First-principles data

compound; system; method; remark; QCC C_Q for In-115 [MHz]; electric field gradient asymmetry parameter
amorphous InGaZnO4; In atom (bonded to 6 O at 2.09 to 2.29 Å), quenched, defect-free, sample ID 2; DFT (r2SCAN); "such values missed their lab check, which had only other elements; a learned potential made the glass"; 185; 0.18